RPBE//rev-vdW-DF2 gives the HCOOH* → COOH* + H* step on an Ru(10-15) slab with 2.4 Me-amd per nm² already adsorbed (1.69 nm² cell, Me-amd: N,N'-dimethylacetamidinate) (remark: no saddle, as the path falls straight to the products) a maximum of the proposed path's energy profile (separately adsorbed products set to zero) of 1.04 eV.

optB88-vdW//rev-vdW-DF2 predicts that the reaction H2O2* → 2 OH* on Mo(110) precovered with 3.6 PF3 per nm² (1.12 nm² cell) (remark: the same calculation in rev-vdW-DF2 missed its lab check on clean surfaces' barriers; a lower path, on which other bonds change too, may exist; no saddle, as the path falls straight to the products; a reactant or product has no intact minimum) has a maximum of the proposed path's energy profile (separately adsorbed products set to zero) of 5.61 eV and an apparent barrier along the proposed path, referenced to the gas-phase reactant of -1.06 eV.

r²SCAN+rVV10//rev-vdW-DF2 gives O-O bond scission in adsorbed O2 to give 2 O* on Rh(211) precovered by 7.5 O nm⁻² (1.07 nm² cell) (remark: the same calculation in rev-vdW-DF2 missed its lab check on clean surfaces' barriers; the layer rearranges into a higher form than its reference, and a lower one may exist; no saddle, as the path falls straight to the products; the slab's lower magnetic state isn't used; the top lies below the separated reactants or products) a maximum of the proposed path's energy profile (separately adsorbed products set to zero) of 1.52 eV.

rev-vdW-DF2 gives Si2H6(ads) → 2 SiH3(ads) on TaSi2(10-12) (Si-terminated) with a preadsorbed I coverage of 6.5 nm⁻² (1.53 nm² cell) (remark: this method missed its lab check on clean surfaces' barriers; the surface itself rearranges; the layer rearranges into a higher form than its reference, and a lower one may exist; an adsorbed state may be short-lived; the search may have missed a lower arrangement of the layer; no saddle, and the path may rise further) a maximum of the proposed path's energy profile (separately adsorbed products set to zero) of 0.33 eV.

RPBE//rev-vdW-DF2 predicts that the reaction Si2H6* → 2 SiH3* on Ni/Si-terminated NiSi(111) precovered with 1.9 Me-amd per nm² (1.54 nm² cell, Me-amd: N,N'-dimethylacetamidinate) (remark: the layer rearranges into a higher form than its reference, and a lower one may exist; the search may have missed a lower arrangement of the layer; the barrier may be far too high, as the top wasn't joined to the reactant; getting through the layer probably has a higher barrier; no saddle, as the path falls straight to the products) has a maximum of the proposed path's energy profile (separately adsorbed products set to zero) of 2.85 eV.